4H-CSi (P6_3mc), nearest-neighbor P_Si–O_C pair, polytype 4H, total charge Q = +1, local symmetry Cs by PBEsol at r²SCAN's lattice => average distance between the defect O atom and 3 neighboring Si atoms 1.812 Å, average distance between the defect P atom and 3 neighboring C atoms 1.843 Å